First-principles data

* rhombohedral Cd2HgBe2Se5 in R3m, no. 160: SevenNet-0+D3(BJ) (machine-learned potential) (remark: without LO-TO splitting) ω_max(Γ) 492 cm⁻¹
* cubic CoMn in Pm-3m, no. 221: HSEsol (remark: doubtful; without LO-TO splitting) ω_max(Γ) 274 cm⁻¹
* VCoSi in P63mc: PBEsol (remark: without LO-TO splitting) ω_max(Γ) 411 cm⁻¹
* trigonal ordered GaP0.75Sb0.25 in P3m1, no. 156: GFN1-xTB (tight binding) (remark: without LO-TO splitting) ω_max(Γ) 341 cm⁻¹
* B1 titanium monocarbide: GFN1-xTB (tight binding) (remark: without LO-TO splitting) ω_max(Γ) 380 cm⁻¹
* monoclinic ZrAg2In in P2/m, no. 10: PET-OMat-S (machine-learned potential) (remark: without LO-TO splitting) ω_max(Γ) 167 cm⁻¹
* cubic V2CrFe in Fm-3m, no. 225: HSE06 (remark: without LO-TO splitting) ω_max(Γ) 330 cm⁻¹
* cubic ordered Ga0.75Al0.25Sb in P-43m, no. 215, at 8 GPa: PBEsol (remark: without LO-TO splitting) ω_max(Γ) 363 cm⁻¹
* hexagonal ThTlInF6 in P-6, no. 174, under biaxial strain of +3% in the (0001) plane: HSE06 (remark: without LO-TO splitting) ω_max(Γ) 431 cm⁻¹
* beta-mercury(II) iodide, at 1 GPa: PBEsol+D3(BJ) (remark: doubtful; without LO-TO splitting) ω_max(Γ) 141 cm⁻¹; vs experiment: HgI2 (red, P42/nmc) at ambient pressure: highest zone-centre phonon = 144 cm⁻¹ (single crystal, B1g mode; some weaker modes not observed, Raman)
* orthorhombic MgCuO2 in Cmme, no. 67, -1.5% axial strain in the [010] direction: r2SCAN (remark: without LO-TO splitting) ω_max(Γ) 578 cm⁻¹
* trigonal Cs2NaIrCl6 in P-3m1, no. 164: r2SCAN (remark: without LO-TO splitting) ω_max(Γ) 308 cm⁻¹